First-principles data

When a defect pair of a chlorine dopant on a carbon site and a scandium dopant on a silicon site in 4H-SiC (4H polytype, charge 0, on the C site with 4 Si at 1.89 Å and the Si site with 4 C at 1.88 to 1.89 Å, atom: Cl with 3 Si at 2.23 to 2.65 Å and 1 Sc at 2.47 Å, part of the defect) is calculated with r2SCAN ΔSCF (remark: such values missed their lab check, which had only other elements), the ΔE$_B$(Cl 2p) relative to Cl_C (q = +3) is -1.85 eV, the initial-state contribution to the Cl 2p core-level shift relative to substitutional Cl on the C site in charge state +3 is -1.95 eV and the Cl 2p XPS shift due to final-state effects (referenced to chlorine substituting for carbon in the +3 charge state) is 0.10 eV.